## tetragonal ScCu2O4 (I41/a, No. 88), (1 0 1) surface plane, O-terminated, with O and 3 Cu beneath, from the bulk band edges
r²SCAN results
ionization potential: 6.83 eV

## K3NpO4(OH)2·2H2O (P21/c), (100) surface, ending in H over O and K, from the bulk band edges
HSE results
ionization potential: 5.28 eV

## GaAl4P5 (Imm2), (152) surface, ending in GaAl4P5 over GaAl4P5, from the bulk band edges
HSE results
ionization potential: 6.12 eV

## tetragonal NiSb2O6 (P42/mnm, No. 136), (0 0 1) surface plane, terminated by half a layer of NiO2, with SbO2 beneath, from the bulk band edges
HSE results
ionization potential: 7.98 eV

## monoclinic HfSrGe2O7 (C2, No. 5), (1 0 0) surface plane, GeO-terminated, with O beneath, from the bulk band edges
HSE results
ionization potential: 8.94 eV

## cubic ordered Mg0.25Cd0.75S (P-43m, No. 215), (2 1 0) surface plane, terminated by Cd (out of MgCd), with half a layer of S, half a layer of Cd and 2 S beneath, from the bulk band edges
r²SCAN+rVV10 results
ionization potential: 6.13 eV

## monoclinic AlYSe3 (Pm, No. 6), (2 0 -1) surface plane, terminated by Se (out of AlSe2), with Se and Y beneath, from the bulk band edges
r²SCAN+rVV10 results
ionization potential: 5.39 eV

## Cu2FeGeS4 (I-42m), (001) surface, ending in half a plane of Cu over 2 S, from the bulk band edges
HSE results
ionization potential: 5.50 eV